Simulation summary

PBEsol run on SiO₂(101) (α-cristobalite, 4.9 single silanols/nm²), band of the antisymmetric In-C stretch of CH3 bonded to In (one mode per cell) at the reacting site after the step Hf-O-H* + InMe3 → Hf-O-InMe2* + CH4 (earlier: HfCl4 binds at O-H and loses Cl as HCl, then H2O replaces the grafted group's Cl with OH, releasing HCl (three times)), 1.6 nm² cell (remark: not checked against measurements; noisy force constants; the product may have lower forms) finished: infrared intensity per cell for polarization perpendicular to the surface = 8.7 km/mol
rev-vdW-DF2 run on (001) facet of monoclinic HfO₂ hydroxylated to 7.6 bridging OH sites per nm², band of the symmetric Mo-O stretch of O bonded to two Hf and Mo (one mode per cell) at the reacting site after the step O-H* + O-MoO2Cl* → (O)2MoO2* + HCl (earlier: MoO2Cl2 binds at O-H and loses Cl as HCl), 1.1 nm² cell (remark: not checked against measurements; the product may have lower forms) finished: infrared intensity per cell for polarization perpendicular to the surface = 36 km/mol
PBEsol run on (001) face of silicon (2×1 structure, rest of the surface covered with H), band of the symmetric Ge-H stretch of GeH3 bonded to Sn (one mode per cell) at the reacting site after the step Ge2H6(g) → GeH3* + GeH3* (at the two atoms of one dimer (bare Si and bare Sn)), 2.4 nm² cell (remark: not checked against measurements; the product may have lower forms) finished: infrared intensity per cell for polarization perpendicular to the surface = 33 km/mol
r²SCAN+rVV10 run on β-Si₃N₄(0001) functionalized with NH₂ at 6.0/nm² and NH at 6.0/nm², band of the N-H stretch of weakly hydrogen-bonded NH bonded to two Si (one mode per cell) at the reacting site after the step N-H* + MoCl5 → N-MoCl4* + HCl, 1.5 nm² cell (remark: not checked against measurements; other bonds also changed, which the equation doesn't show; the product may have lower forms) finished: infrared intensity per cell for polarization perpendicular to the surface = 27 km/mol